Simulation summary

B3LYP-D4/C-PCM predicts that the first-TS structure for aqueous H2O2 etching of the Mo-O bond in MoO2(OH)-OMoO2OH, modelling MoO3, with the O-O bond of H2O2 intact (3 further explicit waters, etchant at 1 mol/L, a path on which the metal first binds the new group; at this point: Mo-O forms) has a r(Mo–O_leaving) of 1.881 Å, an unsigned wavenumber of the imaginary mode of 74 cm^-1, an interatomic distance r(Mo-O) for the developing bond of 3.009 Å and an angle between the incoming and leaving groups at the reaction center of 70 °.
B3LYP-D4/C-PCM predicts that the MoO3 cluster model MoO2(OH)-OMoO2OH in the intermediate state of its Mo–O bond-breaking reaction with HCl in water (3 further explicit waters, etchant at 1 mol/L, its parts already together, a path on which the metal first binds the new group; at this point: with the bond whole and a new group other than water on the metal) has a r(Mo–O_leaving) of 1.944 Å, an interatomic distance between Mo and Cl in the new bond of 2.400 Å and an angle between the newly formed bond and the leaving-group bond of 155 °.
ωB97X-D3(BJ) predicts that the gas-phase reaction MoO2(acac)2 + cyclo[NHSiH2NHSiH2] → MoO2(NHSiH2NHSiH2OC(CH3)(CHC(O)(CH3)))(acac) (second reactant: a molecular model of a silazane ring of two Si; surface modeled: silicon nitride; acac: acetylacetonate) has a separation in the product of the molybdenum and oxygen atoms whose bond was cleaved of 2.68 Å, a Mayer bond order (MBO) of the cleaved Mo–O bond in the product of 0.10, a Mo-N distance in the product (new bond) of 1.96 Å, a MBO of the newly formed Mo–N bond in the product of 0.95, a Si-O distance in the product (new bond) of 1.70 Å and a MBO of the newly formed Si–O bond in the product of 0.93.
B3LYP-D4/C-PCM gives the first TS of the aqueous MoO2(OH)-OMoO2OH + H3PO4 reaction (Mo-O bond breaking, cluster model of MoO3) (no further explicit waters, etchant at 1 mol/L, a path on which the metal first binds the new group; at this point: Mo-O forms) a r(Mo–O_leaving) of 1.879 Å, an unsigned wavenumber of the imaginary mode of 82 cm^-1, an interatomic distance r(Mo-O) for the developing bond of 2.942 Å and an angle between the incoming and leaving groups at the reaction center of 78 °.
ωB97X-D3(BJ) gives the gas-phase reaction MoO2(acac)2 + SiH(NH2)3 → MoH(O)2(acac) + Si(NH2)3(OC(CH3)(CHC(O)(CH3))) (second reactant: a molecular model of a hydride on nitride; surface modeled: silicon nitride; acac: acetylacetonate) a length of the first reactant's molybdenum–oxygen bond undergoing reaction of 2.00 Å, a Mayer bond index for the Mo-O bond that reacts in the first reactant of 0.95, a Hirshfeld stockholder charge of the first reactant's molybdenum atom of 0.93 e, a length of the silicon–hydrogen bond that reacts in the second reactant of 1.49 Å, a Mayer bond order (MBO) of the reactive Si–H bond in the second reactant of 0.95 and a net atomic charge of Si in the second reactant from Hirshfeld analysis of 0.42 e.
ωB97X-D3(BJ) predicts that MoO2(OH)Cl + H2O → MoO2(OH)2 + HCl (gas-phase protonolysis) has a length of the newly formed Mo–O bond in the first product of 1.87 Å, a Mayer bond order (MBO) of the newly formed Mo–O bond in the first product of 0.94, a Mo Hirshfeld charge (first product) of 1.02 e, a H–Cl internuclear separation for the new bond in the second-listed product of 1.28 Å and a Mayer bond order of the new H-Cl bond in the second product of 0.99.
B3LYP-D4/C-PCM gives the fourth transition state in the aqueous cleavage of the Mo-O bond of MoO2(OH)-OMoO2OH (a cluster model of MoO3) by H2O2 (keeping its O-O bond) (3 further explicit waters, etchant at 1 mol/L, a path on which the metal first binds the new group; at this point: Mo-O breaks) a r(Mo–O_leaving) of 3.388 Å and an unsigned wavenumber of the imaginary mode of 66 cm^-1.